First-principles data

Q: What does PBEsol give for TiSrBaO4(100) (I4mm) (7.9 Å film)?
A: The surface formation energy is 0.92 J/m2.

Task: estimate the PBEsol result for the (010) surface of InAl3N4 (Cm) (4.8 Å film).
Answer: surface formation energy 2.06 J/m2

Q: What does MACE-MPA-0 (machine-learned potential) give for the (100) surface of Cs3BrI2 (Cmmm) (6.3 Å film)?
A: The surface formation energy is 0.13 J/m2.

Q: What does PBEsol give for TiSiC2(11-20) (P3m1) (9.7 Å film)?
A: The surface formation energy is 2.05 J/m2.

Q: What does LDA (VWN) give for half-Heusler SnAuY(110) (11.7 Å film) (remark: doubtful: it includes the strain energy of another functional's geometry)?
A: The surface formation energy is 1.51 J/m2.

Q: What does PBEsol give for B2 MnNi(110) (8.1 Å film)?
A: The surface formation energy is 2.05 J/m2.

Q: What does LDA give for t-HfO2(100) (7.1 Å film) (remark: doubtful: it includes the strain energy of another functional's geometry)?
A: The surface formation energy is 1.40 J/m2.

Q: What does r2SCAN give for the (010) surface of In2GaAs2Sb (Cm) (4.3 Å film)?
A: The surface formation energy is 0.42 J/m2.

Q: What does PET-OMat-S (machine-learned potential) give for Ni3S2(10-11) (R32) (12.2 Å film)?
A: The surface formation energy is 0.70 J/m2.

Q: What does PET-OMat-S (machine-learned potential) give for InNi4Sb(11-20) (P-6m2) (8.4 Å film)?
A: The surface formation energy is 1.00 J/m2.

Task: estimate the PBE+D3(BJ) result for cinnabar-type CdTe(10-10) (5.2 Å film) (remark: doubtful: it includes the strain energy of another functional's geometry).
Answer: surface formation energy 0.31 J/m2

Q: What does PBEsol give for Pb4TeSSe2(100) (I4/mmm) (15.4 Å film)?
A: The surface formation energy is 0.24 J/m2.